First-principles data

Compound  Space group  Case  Theory  Remark  Result  measured
zinc-blende AlP  F-43m  +0.8% biaxial strain in the (110) plane  GGA-PBE  -  cell volume per atom 21 A^3/atom  -
B4N3As  No. 187  -  PBE+D3(BJ)  -  effective mass of electrons 0.08 mₑ  -
PbRuO4  No. 113  (100)-plane biaxial strain: -3%  GGA-PBEsol  -  cell volume per atom 12 A^3/atom  -
Cd2BVO6  No. 146  lattice parameters set to Mg2BVO6 values  GGA-PBEsol  -  calculated energy band gap 2.2 eV  -
2H-SiC  No. 186  initial structure: wurtzite  PBEsol+D3(BJ)  -  formation energy per atom -0.3 eV per atom  SiC (3C, F-43m): formation enthalpy = -62.7 kJ/mol (298 K)
chalcopyrite AgGaSe2  -  (001)-plane biaxial strain: +4.5%  HSE06@PBE  -  calculated smallest direct gap 1.165 eV  unstrained AgGaSe2 (I-42d): band gap = 1.83 eV
Ca2Cl3Br  No. 187  -  GGA-PBE  doubtful  harmonic mean of the directional hole effective masses 4.067 mₑ  -
Ti3Al  No. 194  under +2.4% shear between [0001] and [1-100]  PET-MAD-S 1.6 (machine-learned potential)  without LO-TO splitting  highest-frequency Γ mode without LO–TO splitting 310 cm-1  -
Co3Ni3P2As4  No. 8  (010)-plane biaxial strain: +0.8%  GGA-PBEsol  -  mean density of states in a window of roughly ±0.4 eV centred on E_F 0.472 states/eV per atom; total energy per atom referenced to zero strain 1.078 meV atom⁻¹; mean in-plane stress σ_∥ (positive = tensile) 1.757 GPa  -
Ga3AlAs4  No. 8  +4.5% axial strain along [001] at fixed cross-section  GGA-PBEsol  doubtful  total energy per atom referenced to zero strain 16.18 meV atom⁻¹  -
MgZn3S3Se  R3m  -  GGA-PBEsol  -  lattice constant a 3.887 angstrom; length of lattice vector c 38.18 angstrom; theoretical density 3.945 g/cm³; ⟨d_NN⟩ 2.352 angstrom; shortest center-to-vertex distance in the Se coordination polyhedron 2.411 angstrom; maximum first-shell bond length around selenium 2.438 angstrom  -
CsPbClI2  No. 47  -  PET-OMat-S (machine-learned potential)  -  formation energy per atom -1.3 eV per atom  -